{"formula": "(10-10) Y6PdBi2 surface", "sg": "P-62m", "case": "21.7 Å thick film", "xc": "HSE06", "DOS within ~0.2 eV of E_F [states/eV per atom]": 0.840}
{"formula": "InBiO4", "sg": "P2/c", "case": "neutral In antisite on the Bi site, 24 atoms per supercell", "xc": "PBEsol+D3", "calculated electronic gap between occupied and empty levels [eV]": 0.000}
{"formula": "(010) Ru5Rh surface", "sg": "Cm", "case": "5.4 Å thick film", "xc": "r²SCAN", "work function φ [eV]": 4.54}
{"formula": "BaCuAs", "sg": "I41md", "case": "(110) surface, 9.4 Å film", "xc": "rev-vdW-DF2", "remark": "doubtful: it includes the strain energy of another functional's geometry", "surface energy σ [J/m^2]": 0.72}
{"formula": "Zr3Ti2NbN6", "sg": "P3m1", "case": "C replacing N (site 3 of 6), 4.17% C doping", "xc": "HSE06", "DOS within ~0.4 eV of E_F [states/eV per atom]": 0.293}
{"formula": "(010) Mg3SeTe2 surface", "sg": "Cc", "case": "6.7 Å thick film", "xc": "WC", "ionization potential (IP) [eV]": 5.45}
{"formula": "Ca4Al3Si", "sg": "Pmm2", "xc": "SCAN+rVV10", "DOS within ~0.4 eV of E_F [states/eV per atom]": 0.552}
{"formula": "Cs2WOBrCl4", "sg": "I4mm", "xc": "r²SCAN", "average volume per atom [Å³ per atom]": 31.0}
{"formula": "ordered Cs0.6Rb0.4I", "case": "(100) film, ~8 Å slab cut parallel to the {211} planes of the cubic parent structure", "xc": "LDA", "ionization potential (IP) [eV]": 4.88}
{"formula": "(110) Sc5Ru4In surface", "sg": "P4/mmm", "case": "4.5 Å thick film", "xc": "HSE06", "calculated band gap [eV]": 0.00}
{"formula": "UWB4", "sg": "Cmmm", "case": "neutral U vacancy, 24 atoms per supercell", "xc": "LDA", "DOS within ~0.4 eV of E_F [states/eV per atom]": 0.741, "spin polarisation of the electronic states near the Fermi level [%]": 8.57, "largest single-site spin moment (m_max) [Bohr magnetons]": 0.453}
{"formula": "CoPSe", "sg": "Pca21", "case": "Si replacing P, 1 out of 8", "xc": "HSE06", "calculated largest gap near E_F [eV]": 1.443, "calculated electronic gap between occupied and empty levels [eV]": 0.000}
{"formula": "W3Mo2", "sg": "Fmmm", "case": "(010) surface, 8.9 Å film", "xc": "PBEsol", "work function φ [eV]": 4.86}
{"formula": "(10-10) MgAu2Ga surface", "sg": "P63/mmc", "case": "11.4 Å thick film", "xc": "LDA", "DOS within ~0.2 eV of E_F [states/eV per atom]": 0.344}
{"formula": "Ca4Zn2Al", "sg": "R-3m", "case": "Ge substituting for Al, 1 in 4", "xc": "r²SCAN", "lattice parameter along the a axis [Å]": 5.157, "cell length c [Å]": 25.48, "⟨d⟩ from the doped site to its 14 NNs [Å]": 3.364, "relative variation of the volume per atom [%]": -0.333}
{"formula": "CuGaCl2I2", "sg": "P1", "case": "neutral Cu vacancy, 36-atom cell", "xc": "r²SCAN+rVV10", "remark": "doubtful", "M_tot per cell [Bohr magnetons]": 1}
{"formula": "CsBiO2", "sg": "C2/c", "case": "neutral O vacancy, 32-atom cell, from the pure elements", "xc": "HSE06", "defect formation energy [eV]": 3.08}
{"formula": "wurtz-kesterite Ag2ZnSiS4", "case": "Cl replacing S (site 2 of 4), 1 out of 16", "xc": "HSE06", "remark": "doubtful: it includes the strain energy of another functional's geometry", "substitution energy [eV]": 1.90}
{"formula": "TiNb5Mo6", "sg": "Immm", "case": "neutral Mo vacancy (next to 7 Nb and 1 Ti), 24 atoms per supercell", "xc": "HSE06", "DOS within ~0.4 eV of E_F [states/eV per atom]": 0.794}
{"formula": "ScGe2TaO8", "sg": "I-4m2", "case": "Cl replacing O (site 1 of 2), 1 out of 32", "xc": "MACE-MPA-0 (machine-learned potential)", "substitution energy [eV]": 2.97}
{"formula": "Fe2IrAl3", "sg": "P4/mmm", "xc": "mBEEF", "net magnetization [μ_B/atom]": 0.16}
{"formula": "(001) TiSnS4 surface", "sg": "P21/c", "case": "9.1 Å thick film", "xc": "LDA", "surface energy σ [J/m^2]": 0.15}
{"formula": "(101) PtAu5Ag4 surface", "sg": "P4/mmm", "case": "11.3 Å thick film", "xc": "r²SCAN", "work function φ [eV]": 4.63}
{"formula": "WIrRh", "sg": "P21/m", "xc": "MACE-MPA-0 (machine-learned potential)", "average volume per atom [Å³ per atom]": 14.7}
{"formula": "3R beta-CuCNS", "sg": "R3m", "case": "W replacing Cu, 1 out of 8", "xc": "HSEsol", "calculated electronic gap between occupied and empty levels [eV]": 0.819, "M_tot per cell [Bohr magnetons]": 1, "largest single-site spin moment (m_max) [Bohr magnetons]": 0.209}
{"formula": "(100) BaCo2Ga5 surface", "sg": "Immm", "case": "10.1 Å thick film", "xc": "r²SCAN", "DOS within ~0.2 eV of E_F [states/eV per atom]": 0.644}
{"formula": "Ni2In3", "sg": "P-3m1", "case": "(11-20) surface, 8.7 Å film", "xc": "r²SCAN+rVV10", "calculated band gap [eV]": 0.00}
{"formula": "MgCdZnSe3", "sg": "P63mc", "case": "neutral H in an interstitial position, 36 atoms per supercell, pure elements as reference", "xc": "r²SCAN", "defect formation energy [eV]": 2.18}
{"formula": "CuAu-ordered CuInS2", "case": "Ti replacing In, 1 out of 8", "xc": "r²SCAN+D3(BJ)", "M_tot per cell [Bohr magnetons]": 1, "largest single-site spin moment (m_max) [Bohr magnetons]": 0.782}
{"formula": "(100) Pd5Ag7 surface", "sg": "C2/m", "case": "6.4 Å thick film", "xc": "SevenNet-0 (machine-learned potential)", "surface energy σ [J/m^2]": 1.19}
{"formula": "(110) Ti2MoCu surface", "sg": "P4/mmm", "case": "6.7 Å thick film", "xc": "LDA", "DOS within ~0.2 eV of E_F [states/eV per atom]": 1.029}
{"formula": "La2Pd5Zn2", "sg": "P4/mmm", "case": "neutral La vacancy (16-fold site), 36 atoms per supercell, pure elements as reference", "xc": "SOGGA", "remark": "doubtful: it includes the strain energy of another functional's geometry", "defect formation energy [eV]": 4.10}